Simulation summary

[HSE06] Au3GaAl2 in P21/m, neutral Au vacancy (next to 3 Al, 3 Au and 3 Ga), 24-atom cell, from the pure elements (remark: doubtful: it includes the strain energy of another functional's geometry): ΔEf = 1.09 eV